First-principles data

MoCrC2S2 [P2/m]; LDA (remark: doubtful: it includes the strain energy of another functional's geometry); E_form 0.3 eV/atom